{"formula": "Zr5Tl2Se8Br6", "sg": "P-3", "xc": "HSE06, on r2SCAN+rVV10's cells", "strain-induced change in Eg (HSE06, 1% in-plane tension) [meV]": 140}
{"formula": "tetragonal TlInSe2", "sg": "I4/mcm", "xc": "HSE06, on r2SCAN+rVV10's cells", "strain-induced change in Eg (HSE06, 1% in-plane tension) [meV]": 30}